Q: What does Golden-rule ionisation rates on PBE orbitals with energies corrected to HSE06 give for 3C-C (thickness 20 µm, doping 5e15 cm⁻³)?
A: The ionization threshold energy of holes is 7.74 eV.

Q: What does Golden-rule ionisation rates on PBE orbitals with energies corrected to HSE06 give for a 20 µm, 2.5×10¹⁵ cm⁻³ doped 3C-BN drift region?
A: The ionization threshold energy of holes is 7.93 eV.